First-principles data

Formula  Symmetry  Case  Method  Remark  Highest phonon wavenumber at q = 0 (without LO–TO splitting) [cm-1]
Ti3S2Se4  P3m1  +0.5% biaxial strain in the (0001) plane  rVV10  without LO-TO splitting  334
Au2AgZn  P4/mmm  at 16 GPa  DFT-PBEsol  without LO-TO splitting  220
Si3 Sn1  P-3m1  P = 6 GPa  DFT-PBEsol  without LO-TO splitting  500
N1 Y2  I4_1/amd  -  DFT-PBEsol  without LO-TO splitting  377
Ba3 In1 O1  Pm-3m  -  SevenNet-0 (machine-learned potential)  without LO-TO splitting  179
Al1 Cs1 Se2  Ama2  -  r2SCAN+D3(BJ)-ATM  without LO-TO splitting  447
Ga1 Ti3 Zn2  P4/mmm  -  hybrid DFT (HSE06)  without LO-TO splitting  251
potassium tetrachlorozincate (K2ZnCl4)  I4/mmm  -  PET-OMat-S (machine-learned potential)  without LO-TO splitting  211
Ba2AlO3Cl  P4/nmm  -  r2SCAN+D3(BJ)  without LO-TO splitting  715
Cu3 Sn1  I4/mmm  -  SG4  without LO-TO splitting  211
Ag1 Co2 Sc1  P4/mmm  -  DFT-PBEsol  without LO-TO splitting  273
ZrTaSi2O7  C2  -  CHGNet 0.3.0 (machine-learned potential)  without LO-TO splitting  1014